DFT results

Formula, Space group, System, Functional, Result
Hf2ZrCo, P4/mmm, -, DFT-r2SCAN, magnetic moment 0.3 μB per atom
C3H9ClN4O7, P-1, -, r2SCAN+rVV10, electron mass (at 5° from [110]) 4.1 m_e; electron mass (at 15° from [1−10]) 25 m_e
BaAu4Sn, C2/m, -, DFT-r2SCAN, plasma frequency 3.39 eV; rms Fermi velocity 5.21 ×10⁵ m/s; resistivity times mean free path 24.1 ×10⁻¹⁶ Ω m²; lowest plasma frequency 3.10 eV; highest plasma frequency 3.65 eV; resistivity times mean free path along best axis 21.3 ×10⁻¹⁶ Ω m²
YGa4, P21/m, -, DFT-r2SCAN, resistivity times mean free path along worst axis 55.1 ×10⁻¹⁶ Ω m²
orthorhombic DyMnO3, -, -, r2SCAN+U, Curie temperature without 4f moments 98 K; mean field temperature without 4f moments 157 K; Curie Weiss temperature without 4f moments 157 K; magnon bandwidth 42 meV; spin wave stiffness 36 meV Å²; exchange stiffness 1.0 pJ/m
IrPtSn2, Pmma, Mössbauer hyperfine parameters of 193Ir, DFT-r2SCAN, isomer shift against Ir metal (Ir) -0.24 mm/s
Na5At4Cl, I4/mmm, -, r2SCAN+rVV10, energy above hull 39 meV/atom; density 4.93 g/cm³; formation energy with spin-orbit coupling -1.305 eV/atom
Ba3La2MoO9, P-3m1, -, DFT-r2SCAN, "electrons per atom (filled shells, Mo 4d) 3.3; band centre from the valence band top (filled shells, Mo 4d) -4.18 eV; electrons per atom (filled shells, O 2p) 4.9; band centre from the valence band top (filled shells, O 2p) -1.59 eV"